hexagonal TaSiC2 [#186], (11-20) facet, 4.8 Å thick by PBE => average nearest-neighbour interatomic distance 1.884 Å, slab thickness d between the centres of the outermost atoms 3.353 Å, minimum atomic pair distance r_min 1.792 Å
hexagonal ordered Hf0.5Ti0.5N [#187], (11-20) facet, 4.6 Å thick by PBE => work function φ 3.7 eV
monoclinic Ga3P2As [#8], (010) facet, 11.7 Å thick by PBE+D3(BJ) (remark: doubtful: it includes the strain energy of another functional's geometry) => surface energy 0.9 J/m2
Cs3Sr2PbCl9 [P-3m1] by r2SCAN => calculated band gap 5.0 eV